DFT results

amorphous SiO₂ surface with an OH density of 4.1 nm⁻², reaction O-[C4H12NSi]* + Mo(NtBu)2(NMe2)2 → O-Mo(NtBu)2(NMe2)* + [C4H12NSi]NMe2 (Mo(NtBu)2(NMe2)2 = bis(tert-butylimido)bis(dimethylamido)molybdenum) at a full inhibitor layer of bis(dimethylamino)dimethylsilane (bound by SiMe2(NMe2)2 + H* → SiC4H12N* + C2H7N; 2.1 per nm²), simulation cell cross-section 1.45 nm² by HSE06-D3(BJ)//r²SCAN+rVV10 (remark: not checked against measurements; one patch of a glass that a learned potential made; the slab has a lower form) -> reaction energy from the separated reactants to the adsorbed products 0.67 eV, net reaction energy with reactants and products at infinite separation 0.11 eV
HfO₂ in the amorphous state, reaction Hf-O + HF → Hf-F + H-O of one molecule with one Hf-O bond, attack on the Hf of an HfO6 unit at one 2.08 Å bond chosen for a low saddle point, leaving O shared by 3 Hf at 106° and 147° to that bond by r²SCAN on r²SCAN+rVV10 geometries (remark: the same calculation in r2SCAN+rVV10 missed its lab check on reaction energies; a learned potential made the glass; other bonds change too; the search is unsure in glasses with a metal; the molecule falls apart with no barrier; the attacked bond doesn't fully break) -> reaction energy relative to the gas-phase molecule and the pristine glass (negative = exothermic) -0.94 eV
SiHCl₃* dissociation to SiCl₃* and H* on C54-phase TiSi₂(131) with mixed Si/Ti termination (indexed with a < b < c) by RPBE//rev-vdW-DF2 (remark: not checked against measurements) -> ΔEr (each adsorbed species calculated separately) -1.06 eV
the reaction CH2C* → CH2* + C* on Rh(111) by r²SCAN+rVV10//rev-vdW-DF2 (remark: not checked against measurements; the slab's lower magnetic state isn't used) -> ΔEr (each adsorbed species calculated separately) 0.33 eV
Mo–O bond scission of MoO* to Mo* + O* over Mo(321) by r²SCAN+rVV10//rev-vdW-DF2 (remark: this method puts whole depositions too far uphill) -> ΔEr (each adsorbed species calculated separately) 0.22 eV
dissociation of adsorbed CH₃CHNHCH₃ into adsorbed CH₃CNHCH₃ and H on Ir(111) by RPBE//rev-vdW-DF2 (remark: not checked against measurements) -> ΔEr (each adsorbed species calculated separately) -0.11 eV
model Ru native oxide: disordered RuO₂ overlayer on Ru(0001), 3.8 OH per nm², reaction O-H* + Ru(EtCp)2 → O-Ru(EtCp)* + EtCpH (Ru(EtCp)2 = bis(ethylcyclopentadienyl)ruthenium) at a full inhibitor layer of (dimethylamino)trimethylsilane (bound by SiMe3(NMe2) + H* → SiC3H9* + C2H7N; 2.5 per nm²), less one molecule per cell,, simulation cell cross-section 1.57 nm² by r²SCAN+rVV10 (remark: not checked against measurements; its electronic state is in doubt; one patch of a glass that a learned potential made; the separated products may be too high) -> net reaction energy with reactants and products at infinite separation 0.81 eV
elementary step CHCCH* → CHC* + CH* on NiSi(111) with mixed Ni/Si termination by r²SCAN+rVV10//rev-vdW-DF2 (remark: not checked against measurements) -> ΔEr (each adsorbed species calculated separately) 0.72 eV
OH(a) → H(a) + O(a) dissociation step on the W(110) facet by r²SCAN+rVV10//rev-vdW-DF2 (remark: not checked against measurements) -> ΔEr (each adsorbed species calculated separately) -1.41 eV
surface decomposition of MoF₃* to MoF₂* + F* on the Si termination of Mo₃Si(110) by r²SCAN+rVV10//rev-vdW-DF2 (remark: this method puts whole depositions too far uphill) -> ΔEr (each adsorbed species calculated separately) 0.05 eV
reaction Cu(dmap)* → Cu* + dmap* on Cu(111), dmap: 1-dimethylamino-2-propoxide by r²SCAN+rVV10//rev-vdW-DF2 (remark: this method puts whole depositions too far uphill) -> ΔEr (each adsorbed species calculated separately) 0.29 eV
the reaction SiCH3* + H* → CH4* + Si* on Ru(0001) by optB88-vdW//rev-vdW-DF2 (remark: not checked against measurements) -> ΔEr (each adsorbed species calculated separately) 0.71 eV
reaction Mo(N(CH3)2)2* → Mo(CH3NCH2)(N(CH3)2)* + H* on Si-terminated hexagonal MoSi2(10-11) by optB88-vdW//rev-vdW-DF2 (remark: this method puts whole depositions too far uphill) -> ΔEr (each adsorbed species calculated separately) 0.02 eV
CH₃CH₂CH₃(ads) → CH₃CH₂CH₂(ads) + H(ads) on Al-terminated θ-phase CuAl₂(001) by RPBE//rev-vdW-DF2 (remark: not checked against measurements) -> ΔEr (each adsorbed species calculated separately) 0.38 eV
clean GaAs(001) with the c(4×4)β reconstruction, reaction H2(g) → H* + H* (dissociative adsorption) at the two atoms of one dimer (bare As and bare As), dimer at the centre of its block, simulation cell of 1.28 nm² by r²SCAN+rVV10 (remark: not checked against measurements; other bonds change too) -> reaction energy ΔE, separated reactants → product 1.16 eV
the reaction C2H5* → C2H4* + H* on Ni-terminated δ-Ni2Si(100) (axes b < a < c) by RPBE//rev-vdW-DF2 (remark: not checked against measurements) -> ΔEr (each adsorbed species calculated separately) -0.19 eV